First-principles data

- Lu₂Ni₂Al (space group No. 71): r2SCAN + Boltzmann transport (remark: this method missed its lab check) EMFP at 295 K, ∥ a (ρλ product / phonon-limited resistivity) 8.72 nm, phonon-limited electron mean free path at 295 K along the b axis, calculated as ρλ divided by the phonon-limited resistivity 6.27 nm, c-axis electron mean free path at 295 K, ρλ/ρph 5.90 nm, electron mean free path along [100], weighted by contribution to the current, at 295 K 9.29 nm, electron mean free path along [010], weighted by contribution to the current, at 295 K 7.05 nm, current-weighted electron MFP along c at 295 K 6.60 nm
- LiRh₃ (space group No. 44): r2SCAN + Boltzmann transport (remark: this method missed its lab check) EMFP at 295 K, ∥ a (ρλ product / phonon-limited resistivity) 6.22 nm, phonon-limited electron mean free path at 295 K along the b axis, calculated as ρλ divided by the phonon-limited resistivity 5.33 nm, c-axis electron mean free path at 295 K, ρλ/ρph 5.72 nm, electron mean free path along [100], weighted by contribution to the current, at 295 K 6.96 nm, electron mean free path along [010], weighted by contribution to the current, at 295 K 5.97 nm, current-weighted electron MFP along c at 295 K 6.33 nm